Relaxed structures from a DFT study of a neutral Al atom on Ge's site in clean Ge(001)-2×1, strained by −3.0% in its plane

They can include metastable forms and reference structures, such as a clean host or a free molecule. Learned potentials proposed many of the starting structures, and made any amorphous part.

A slab (AlGe111H16), relaxed in r2SCAN+rVV10 with the first 32 atoms held:
128
Lattice="10.975 0 0 0 10.975 0 0 0 32.5" pbc="T T F"
H 3.304 0.56 6
H 8.791 0.56 6
H 4.928 2.184 6
H 10.415 2.184 6
H 0.56 3.304 6
H 6.047 3.304 6
H 2.184 4.928 6
H 7.671 4.928 6
H 3.304 6.047 6
H 8.791 6.047 6
H 4.928 7.671 6
H 10.415 7.671 6
H 0.56 8.791 6
H 6.047 8.791 6
H 2.184 10.415 6
H 7.671 10.415 6
Ge 4.116 1.372 7.026
Ge 9.603 1.372 7.026
Ge 1.372 4.116 7.026
Ge 6.859 4.116 7.026
Ge 4.116 6.859 7.026
Ge 9.603 6.859 7.026
Ge 1.372 9.603 7.026
Ge 6.859 9.603 7.026
Ge 0 0 8.47
Ge 5.487 0 8.47
Ge 2.744 2.744 8.47
Ge 8.231 2.744 8.47
Ge 0 5.487 8.47
Ge 5.487 5.487 8.47
Ge 2.744 8.231 8.47
Ge 8.231 8.231 8.47
Ge 1.371 1.371 9.904
Ge 6.858 1.374 9.909
Ge 4.118 4.114 9.909
Ge 9.6 4.117 9.903
Ge 1.373 6.86 9.91
Ge 6.861 6.856 9.903
Ge 4.115 9.602 9.904
Ge 9.603 9.604 9.91
Ge 2.743 0 11.348
Ge 10.97 2.743 11.344
Ge 5.487 8.226 11.344
Ge 8.233 0.005 11.356
Ge 5.487 2.744 11.363
Ge 2.749 5.489 11.356
Ge 8.231 5.487 11.352
Ge 0 8.232 11.36
Ge 4.109 1.365 12.797
Ge 9.605 1.381 12.798
Ge 1.367 4.112 12.779
Ge 6.864 4.12 12.8
Ge 4.125 6.86 12.799
Ge 9.6 6.857 12.797
Ge 1.376 9.608 12.797
Ge 6.855 9.598 12.779
Ge 0.009 0.012 14.249
Ge 2.727 2.742 14.235
Ge 0 5.473 14.237
Ge 2.75 8.235 14.248
Ge 8.223 8.237 14.236
Ge 5.48 10.952 14.236
Ge 8.235 2.749 14.257
Ge 5.499 5.497 14.258
Ge 1.374 1.378 15.711
Ge 6.836 1.364 15.658
Ge 4.115 4.097 15.658
Ge 9.602 4.133 15.703
Ge 1.371 6.854 15.667
Ge 6.885 6.865 15.703
Ge 4.115 9.596 15.711
Ge 9.603 9.609 15.668
Ge 8.228 0.011 17.11
Ge 5.5 2.755 17.103
Ge 2.753 5.484 17.107
Ge 0.007 8.239 17.114
Ge 2.744 0 17.177
Ge 10.964 2.747 17.171
Ge 8.228 5.483 17.171
Ge 5.491 8.22 17.171
Ge 4.147 1.398 18.56
Ge 9.574 1.357 18.596
Ge 1.391 4.139 18.576
Al 6.838 4.099 18.585
Ge 4.101 6.827 18.593
Ge 9.628 6.88 18.56
Ge 1.351 9.588 18.581
Ge 6.88 9.625 18.577
Ge 5.546 0.062 20.036
Ge 2.766 2.76 20.023
Ge 0.047 5.539 20.036
Ge 2.728 8.214 20.029
Ge 8.242 8.235 20.025
Ge 10.916 10.919 20.044
Ge 8.208 2.731 20.056
Ge 5.426 5.418 20.063
Ge 1.352 1.361 21.373
Ge 9.636 4.117 21.39
Ge 6.816 6.845 21.384
Ge 4.142 9.62 21.373
Ge 6.902 1.385 21.58
Ge 4.071 4.104 21.579
Ge 1.395 6.88 21.565
Ge 9.565 9.571 21.567
Ge 2.744 0 22.801
Ge 0.024 2.75 22.843
Ge 8.23 5.489 22.803
Ge 5.494 8.25 22.838
Ge 5.48 2.739 23.041
Ge 2.729 5.488 23.074
Ge 10.971 8.227 23.05
Ge 8.226 10.961 23.074
Ge 4.149 1.231 24.414
Ge 9.76 1.312 24.429
Ge 6.811 4.255 24.407
Ge 9.636 6.716 24.422
Ge 4.266 6.806 24.431
Ge 1.33 9.748 24.408
Ge 1.221 4.184 24.472
Ge 6.708 9.663 24.464
Ge 8.919 3.426 25.238
Ge 3.439 8.92 25.245
Ge 2.046 2.064 25.255
Ge 7.527 7.537 25.255
Ge 0.388 0.363 26.099
Ge 10.563 5.118 26.111
Ge 5.866 5.844 26.095
Ge 5.086 10.618 26.109

A slab (AlGe111H16), relaxed in r2SCAN+rVV10 with the first 32 atoms held:
128
Lattice="10.975 0 0 0 10.975 0 0 0 32.5" pbc="T T F"
H 3.304 0.56 6
H 8.791 0.56 6
H 4.928 2.184 6
H 10.415 2.184 6
H 0.56 3.304 6
H 6.047 3.304 6
H 2.184 4.928 6
H 7.671 4.928 6
H 3.304 6.047 6
H 8.791 6.047 6
H 4.928 7.671 6
H 10.415 7.671 6
H 0.56 8.791 6
H 6.047 8.791 6
H 2.184 10.415 6
H 7.671 10.415 6
Ge 4.116 1.372 7.026
Ge 9.603 1.372 7.026
Ge 1.372 4.116 7.026
Ge 6.859 4.116 7.026
Ge 4.116 6.859 7.026
Ge 9.603 6.859 7.026
Ge 1.372 9.603 7.026
Ge 6.859 9.603 7.026
Ge 0 0 8.47
Ge 5.487 0 8.47
Ge 2.744 2.744 8.47
Ge 8.231 2.744 8.47
Ge 0 5.487 8.47
Ge 5.487 5.487 8.47
Ge 2.744 8.231 8.47
Ge 8.231 8.231 8.47
Ge 1.372 1.372 9.906
Ge 6.859 1.364 9.905
Ge 4.115 4.115 9.913
Ge 9.61 4.115 9.898
Ge 1.365 6.859 9.904
Ge 6.86 6.86 9.908
Ge 4.115 9.611 9.898
Ge 9.603 9.603 9.912
Ge 8.234 5.471 11.346
Ge 5.471 8.234 11.346
Ge 2.746 0.002 11.357
Ge 0.002 2.746 11.357
Ge 5.504 2.741 11.358
Ge 2.741 5.504 11.358
Ge 10.972 8.229 11.369
Ge 8.229 10.972 11.369
Ge 4.112 1.378 12.799
Ge 9.61 1.374 12.801
Ge 1.378 4.112 12.799
Ge 6.853 4.132 12.783
Ge 4.132 6.853 12.783
Ge 9.587 6.854 12.8
Ge 1.374 9.61 12.801
Ge 6.854 9.587 12.8
Ge 8.234 2.762 14.235
Ge 10.97 5.483 14.247
Ge 2.762 8.234 14.235
Ge 5.483 10.97 14.247
Ge 0.004 0.004 14.257
Ge 2.735 2.735 14.272
Al 5.494 5.494 14.26
Ge 8.216 8.216 14.273
Ge 1.365 1.364 15.71
Ge 6.858 1.385 15.665
Ge 4.116 4.117 15.675
Ge 9.597 4.124 15.708
Ge 6.849 6.849 15.725
Ge 1.385 6.859 15.665
Ge 4.124 9.597 15.708
Ge 9.601 9.601 15.666
Ge 8.226 0.003 17.11
Ge 5.466 2.739 17.12
Ge 2.737 5.466 17.119
Ge 0.003 8.227 17.111
Ge 10.972 2.749 17.172
Ge 8.239 5.508 17.184
Ge 5.509 8.239 17.183
Ge 2.749 10.972 17.172
Ge 4.14 1.383 18.597
Ge 9.576 1.355 18.58
Ge 1.383 4.14 18.597
Ge 6.84 4.093 18.573
Ge 4.093 6.839 18.572
Ge 9.637 6.879 18.599
Ge 1.355 9.577 18.581
Ge 6.879 9.637 18.599
Ge 8.173 2.693 20.042
Ge 2.796 2.796 20.043
Ge 5.47 5.471 20.025
Ge 2.694 8.172 20.042
Ge 8.288 8.288 20.044
Ge 10.957 10.958 20.026
Ge 5.504 0.018 20.055
Ge 0.018 5.504 20.055
Ge 1.385 1.389 21.381
Ge 9.577 4.098 21.392
Ge 6.874 6.878 21.381
Ge 4.095 9.58 21.391
Ge 6.836 1.353 21.583
Ge 4.144 4.142 21.572
Ge 1.355 6.834 21.583
Ge 9.631 9.63 21.574
Ge 2.737 0 22.816
Ge 10.973 2.743 22.818
Ge 8.223 5.489 22.822
Ge 5.486 8.226 22.823
Ge 8.235 0.001 23.059
Ge 5.487 2.749 23.062
Ge 2.75 5.485 23.062
Ge 0.002 8.232 23.058
Ge 3.968 1.416 24.425
Ge 9.559 1.517 24.433
Ge 1.424 3.964 24.429
Ge 7.004 4.07 24.439
Ge 9.458 6.906 24.428
Ge 4.073 7.001 24.438
Ge 6.914 9.453 24.431
Ge 1.518 9.555 24.434
Ge 10.288 4.796 25.244
Ge 4.8 10.279 25.24
Ge 0.695 0.692 25.252
Ge 6.184 6.18 25.261
Ge 2.372 2.364 26.101
Ge 8.614 3.123 26.099
Ge 7.864 7.856 26.104
Ge 3.125 8.61 26.099

A slab (AlGe111H16), relaxed in r2SCAN+rVV10 with the first 32 atoms held:
128
Lattice="10.975 0 0 0 10.975 0 0 0 32.5" pbc="T T F"
H 3.304 0.56 6
H 8.791 0.56 6
H 4.928 2.184 6
H 10.415 2.184 6
H 0.56 3.304 6
H 6.047 3.304 6
H 2.184 4.928 6
H 7.671 4.928 6
H 3.304 6.047 6
H 8.791 6.047 6
H 4.928 7.671 6
H 10.415 7.671 6
H 0.56 8.791 6
H 6.047 8.791 6
H 2.184 10.415 6
H 7.671 10.415 6
Ge 4.116 1.372 7.026
Ge 9.603 1.372 7.026
Ge 1.372 4.116 7.026
Ge 6.859 4.116 7.026
Ge 4.116 6.859 7.026
Ge 9.603 6.859 7.026
Ge 1.372 9.603 7.026
Ge 6.859 9.603 7.026
Ge 0 0 8.47
Ge 5.487 0 8.47
Ge 2.744 2.744 8.47
Ge 8.231 2.744 8.47
Ge 0 5.487 8.47
Ge 5.487 5.487 8.47
Ge 2.744 8.231 8.47
Ge 8.231 8.231 8.47
Ge 1.372 1.372 9.906
Ge 6.86 1.365 9.904
Ge 4.114 4.114 9.913
Ge 9.611 4.115 9.898
Ge 1.365 6.86 9.904
Ge 6.86 6.86 9.908
Ge 4.115 9.611 9.898
Ge 9.603 9.603 9.912
Ge 8.234 5.471 11.346
Ge 5.471 8.234 11.346
Ge 2.746 0.003 11.357
Ge 0.002 2.746 11.357
Ge 5.504 2.741 11.358
Ge 2.741 5.504 11.358
Ge 10.972 8.229 11.369
Ge 8.229 10.972 11.369
Ge 4.112 1.378 12.8
Ge 9.61 1.374 12.801
Ge 1.378 4.112 12.799
Ge 6.853 4.132 12.783
Ge 4.132 6.853 12.783
Ge 9.587 6.853 12.8
Ge 1.374 9.61 12.8
Ge 6.853 9.587 12.8
Ge 8.228 2.756 14.233
Ge 10.964 5.477 14.249
Ge 2.756 8.228 14.233
Ge 5.477 10.964 14.249
Ge 0.01 0.01 14.258
Ge 2.741 2.741 14.27
Al 5.501 5.501 14.261
Ge 8.222 8.222 14.272
Ge 1.373 1.373 15.71
Ge 6.852 1.379 15.665
Ge 4.123 4.124 15.674
Ge 9.589 4.115 15.708
Ge 1.378 6.853 15.665
Ge 6.858 6.858 15.725
Ge 4.116 9.589 15.708
Ge 9.607 9.608 15.666
Ge 8.226 0.003 17.11
Ge 5.464 2.738 17.119
Ge 2.738 5.466 17.119
Ge 0.002 8.227 17.111
Ge 10.972 2.748 17.172
Ge 8.239 5.508 17.184
Ge 5.508 8.239 17.183
Ge 2.749 10.972 17.173
Ge 4.144 1.379 18.599
Ge 9.581 1.35 18.581
Ge 1.38 4.144 18.597
Ge 6.834 4.096 18.572
Ge 4.097 6.835 18.572
Ge 9.641 6.874 18.599
Ge 1.35 9.581 18.58
Ge 6.875 9.642 18.598
Ge 8.209 2.731 20.029
Ge 2.758 2.759 20.031
Ge 5.433 5.433 20.038
Ge 2.73 8.21 20.029
Ge 8.25 8.25 20.031
Ge 10.921 10.92 20.04
Ge 5.543 0.055 20.068
Ge 0.056 5.542 20.067
Ge 1.35 1.356 21.384
Ge 9.61 4.134 21.39
Ge 6.838 6.844 21.379
Ge 4.129 9.615 21.39
Ge 6.889 1.405 21.583
Ge 4.092 4.089 21.572
Ge 1.408 6.887 21.583
Ge 9.579 9.577 21.574
Ge 2.739 0.002 22.818
Ge 10.968 2.743 22.819
Ge 8.223 5.492 22.82
Ge 5.483 8.226 22.821
Ge 8.235 0 23.059
Ge 5.488 2.749 23.062
Ge 2.751 5.485 23.062
Ge 0.003 8.233 23.059
Ge 4.166 1.222 24.428
Ge 9.754 1.317 24.437
Ge 1.227 4.158 24.426
Ge 6.814 4.263 24.437
Ge 9.655 6.71 24.428
Ge 4.27 6.802 24.441
Ge 6.715 9.646 24.425
Ge 1.329 9.748 24.432
Ge 2.056 2.048 25.248
Ge 8.928 3.431 25.247
Ge 7.545 7.537 25.249
Ge 3.441 8.917 25.248
Ge 0.385 0.374 26.105
Ge 10.602 5.107 26.096
Ge 5.874 5.864 26.113
Ge 5.114 10.594 26.096
